DFT results

crystal	space group	functional	remark	CBM effective mass [m_e]
Cs2PtIClBr2	Pm	DFT-r2SCAN	doubtful	0.83